Computed values

1. ordered K₀.₅Na₀.₅MgAs [P4mm]: PET-OMat-S (machine-learned potential) E_form -0.64 eV per atom
2. Zr₂PdCu₃Al₂ [P3m1]: MACE-MPA-0 (machine-learned potential) E_form -0.46 eV per atom